Calculated properties

rSCAN gives I_Cl (6-fold site) in Cs2ScCl5 (P4/mmm, #123) (1/20 substitution) (remark: doubtful: it includes the strain energy of another functional's geometry) an energy of substitution of 1.64 eV.